DFT results

- GeSiO$_4$ in Pmn2$_1$, +0.8% biaxial strain in the (001) plane: PBEsol CBM effective mass 0.36 m0
- Na$_6$AsPS$_4$Se$_4$ in P1, -1% biaxial strain in the (001) plane: PBEsol CBM effective mass 0.49 m0
- Pb$_5$S$_3$Te$_2$ in R$\bar{3}$m, +1.6% biaxial strain in the (0001) plane: PBE CBM effective mass 0.13 m0
- NaOH in Pbcm, -0.75% biaxial strain in the (010) plane: LDA (remark: doubtful: it relaxed to a cell whose proportions differ from the given one's by over 8%) CBM effective mass 0.43 m0
- HfZr$_3$O$_8$ in C222, +3% biaxial strain in the (100) plane, other dimensions held: LDA CBM effective mass 0.65 m0
- Ge$_3$Si$_3$N$_8$ in C2, -3% biaxial strain in the (100) plane, other dimensions held: PBE CBM effective mass 0.68 m0
- Ge$_4$S$_2$SeTe in Cm, -1.5% uniaxial strain along [001]: RPBE (remark: doubtful: it relaxed to a cell whose proportions differ from the given one's by over 8%) CBM effective mass 0.23 m0
- Pb$_2$HfTiO$_6$ in Amm2: PBEsol (remark: doubtful) CBM effective mass 0.30 m0
- bismuth(III) sulfide, two-dimensional crystal, +2% biaxial strain in its plane: r2SCAN CBM effective mass 0.22 m0
- Be$_3$ZnO$_4$ in Amm2, +1.5% uniaxial strain along [010]: r2SCAN CBM effective mass 0.47 m0
- La$_3$YO$_6$ in P3m1, -3% uniaxial strain along [1-100]: PBE (remark: doubtful) CBM effective mass 1.61 m0
- Sc$_4$In$_3$N$_7$ in Cm: PBE CBM effective mass 0.74 m0
- SbBN$_2$ in P$\bar{3}$m1: rev-vdW-DF2 (remark: doubtful) CBM effective mass 0.58 m0
- AlB3N4 in Imm2, at 6 GPa: GFN1-xTB (tight binding) (remark: doubtful) CBM effective mass 2.50 m0
- GaAl$_3$O$_6$ in R3, -2.4% biaxial strain in the (0001) plane: PBE+D3 CBM effective mass 0.39 m0
- Y2Mn2O7 in Fd-3m, -1.5% biaxial strain in the (001) plane: PBEsol CBM effective mass 0.67 m0